DFT results

crystal & space group & case & theory & remark & result & experiment \\
\hline
åkermanite-type Sr$_2$CuSi$_2$O$_7$ & - & lithium atom occupying a copper lattice site, 1 in 4 & r2SCAN meta-GGA & - & calculated widest gap near the Fermi level 2.804 eV; calculated gap between filled and empty levels 0.000 eV & - \\
Sr$_2$GeO$_4$ & No. 70 & - & RS-DDH & - & calculated widest gap near the Fermi level 6.612 eV; calculated gap between filled and empty levels 6.612 eV & - \\
CsCdN$_3$O$_6$ & No. 146 & sulfur atom occupying a nitrogen lattice site, 8.33% S & DSH & - & calculated widest gap near the Fermi level 4.591 eV; calculated gap between filled and empty levels 4.591 eV; net spin moment of the cell 1 μB; largest spin moment on one atom 0.198 μB & - \\
stannite copper zinc germanium sulfide & - & Rh replacing Cu (Rh$_{Cu}$), 1/8 substitution & HSE06 hybrid DFT & doubtful: a hybrid seldom loses a moment, so this one has probably kept a false state from its start & calculated widest gap near the Fermi level 0.453 eV; calculated gap between filled and empty levels 0.000 eV; net spin moment of the cell 0.000 μB; largest spin moment on one atom 0.000 μB & undoped Cu2ZnGeS4 (stannite, I-42m): band gap 2.25 eV (300 K, direct) \\